A (11-20)-oriented surface of trigonal NbAlMo intermetallic (space group P3m1) (4.5 Å slab) was studied in DFT-PBEsol, where its surface energy per unit area equals 2.4 J/m2.

monoclinic SnSi4GeN8 (space group Pm) was studied in HSE06@PBE, where its calculated band gap Eg equals 4.2 eV.

Within DFT-HSE06, chalcopyrite CGSe (110) (space group I-42d) (6.0 Å slab) is found to have an ionization energy of 6.1 eV.

Germanium replacing phosphorus (next to 1 B) in monoclinic AlBP2 (space group C2/m) (12.5% Ge doping) was studied in DFT-PBEsol, where its DOS near EF (about ±0.4 eV) equals 0.089 states/eV per atom.

Within DFT (LDA), chalcopyrite magnesium silicon arsenide (110) (space group I-42d) (10.5 Å slab) is found to have an ionization energy of 5.4 eV.

Within DFT-r2SCAN, the (100) surface of PdPt (space group P4/nmm) (6.9 Å film) (remark: doubtful: it includes the strain energy of another functional's geometry) is found to have a surface energy per unit area of 1.9 J/m2.

Within DFT-r2SCAN, LaFeSi (space group P4/nmm) is found to have a DOS near EF (about ±0.2 eV) of 0.905 states/eV per atom.

trigonal GeSi5 (11-20) (space group P3m1) (H-capped slab of thickness 3.9 Å) was studied in DFT-PBE, where its electron affinity equals 2.9 eV.

Within DFT-PBEsol, a (110)-oriented surface of cubic Na2HgSn intermetallic (space group F-43m) (7.6 Å slab) is found to have a DOS near EF (about ±0.2 eV) of 0.325 states/eV per atom.

Nb substituting for Ta in TaSi3C4 (space group P3m1) (1 in 4) was studied in DFT-PBE, where its substitution energy E_sub equals 0.1 eV.

Within SevenNet-l3i5+D3(BJ) (machine-learned potential), a (0001)-oriented surface of trigonal strontium cadmium phosphide (SrCd2P2) (space group P-3m1) (7.3 Å slab) is found to have a surface energy per unit area of 0.7 J/m2.

Aluminum replacing beryllium in hexagonal sodium beryllium antimonide (NaBeSb) (space group P6_3/mmc) (doped at 1 in 8, biaxially strained by -1.6% in the (0001) plane) was studied in DFT-r2SCAN, where its largest atomic spin magnetic moment equals 0.076 μB.

Within DFT-r2SCAN, the (11-20) surface of Si2CGe (space group P3m1) (8.7 Å film) is found to have a calculated band gap Eg of 0.2 eV.

Within PW91, the (111) surface of Cs2GeCl6 (space group Fm-3m) (17.7 Å film) (remark: doubtful: it includes the strain energy of another functional's geometry) is found to have a surface energy per unit area of 0.0 J/m2.

The neutral titanium vacancy in hexagonal titanium rhenium silicide (TiReSi) (space group P-62m) (27-atom host supercell) was studied in DFT-r2SCAN, where its DOS near EF (about ±0.4 eV) equals 0.465 states/eV per atom.

Within SevenNet-0 (machine-learned potential), η2-CuAl (100) (space group C2/m) (8.9 Å slab) is found to have a surface energy per unit area of 1.1 J/m2.

Within PW91, orthorhombic AlGa2NP2 (100) (space group Imm2) (7.2 Å slab) is found to have an ionization energy of 5.0 eV.

Within DFT-r2SCAN, WMoC2 (space group Pmm2) is found to have a DOS near EF (about ±0.4 eV) of 0.173 states/eV per atom.

A neutral Sn vacancy in Sn2SeTe (space group R-3m) (28-atom cell) was studied in DFT-PBEsol, where its average outward displacement of the defect's nearest neighbors equals 0.042 angstrom and its maximum host-atom displacement Δr_max equals 0.138 angstrom.

Within DFT-PBEsol, monoclinic In2GaB2AlAs6 (space group Cm) is found to have a calculated density of 5.275 g/cc, an average nearest-neighbor distance of 2.242 angstrom, an a-axis length of 12.94 angstrom, a b-axis lattice constant of 3.835 angstrom, a length of lattice vector c of 11.24 angstrom and an interaxial angle β in the conventional cell of 115.8 °.

Within DFT-r2SCAN, monoclinic Cd4MgSTe4 (010) (space group Cm) (9.1 Å slab) is found to have a surface energy per unit area of 0.3 J/m2.

Within DFT-r2SCAN, monoclinic Cd8Se3Te5 (space group Pm) is found to have a calculated largest gap near EF of 0.738 eV and a calculated energy gap between occupied and unoccupied states of 0.738 eV.

Within DFT-PBE, a (11-20)-oriented surface of trigonal Ru2Ni intermetallic (space group P-3m1) (6.6 Å slab) is found to have a work function of 4.5 eV.

Within r²SCAN+rVV10, the (001) surface of SrZrO3 (space group Pnma) (5.8 Å film) is found to have an ionization energy of 5.6 eV.